{"compound": "bare amorphous HfO2", "system": "recoil ejection of Hf from the surface, kick along the outward normal to the Hf atom, which has 5 Hf-O bonds to the surface and lies 1.85 Å below the highest atom, 1.19 nm² cell at 0 K, one trajectory after a recoil of 19.41 eV, the departing fragment being the kicked atoms with any ligands that hung on them, less any that have broken away", "method": "r2SCAN molecular dynamics", "remark": "may be off, as the trajectory didn't conserve energy well; a learned potential made the glass", "normal kinetic energy of the departing fragment at 136.15 fs [eV]": 0.98, "normal kinetic energy of the departing fragment at 196.42 fs [eV]": 0.45, "normal kinetic energy of the departing fragment at 253.88 fs [eV]": 1.22}
{"compound": "Si(111) with an on-top H monolayer (one per top Si) in which I replaces H at an areal density of 2.6 nm⁻²", "system": "recoil ejection of SiI from the surface, kick along the outward normal to the group SiI as a whole, which has 3 Si-Si bonds to the surface and whose Si lies 2.48 Å below the highest atom, 1.15 nm² cell at 0 K, one trajectory after a recoil of 29.13 eV, the departing fragment being the kicked atoms with any ligands that hung on them, less any that have broken away", "method": "r2SCAN molecular dynamics", "normal kinetic energy of the departing fragment at 8.78 fs [eV]": 28.24, "normal kinetic energy of the departing fragment at 17.82 fs [eV]": 26.04, "normal kinetic energy of the departing fragment at 27 fs [eV]": 23.74, "normal kinetic energy of the departing fragment at 36.32 fs [eV]": 22.23, "normal kinetic energy of the departing fragment at 45.8 fs [eV]": 21.15, "normal kinetic energy of the departing fragment at 55.47 fs [eV]": 20.13}